Calculated properties

Compound  System  Functional  Remark  ⁶⁷Zn C_Q [MHz]
InGaZnO4 (amorphous)  Zn atom (bonded to 4 O; 2.52 Å from the defect) at an O vacancy (charge +2; the missing O was bonded to 2 In, 1 Ga and 1 Zn; nearest metals In at 2.3 Å, In at 2.3 Å, Zn at 2.5 Å, Ga at 2.9 Å and Ga at 3.2 Å)  HSE06 on r²SCAN geometries  such values missed their lab check; a learned potential made the glass  -37.6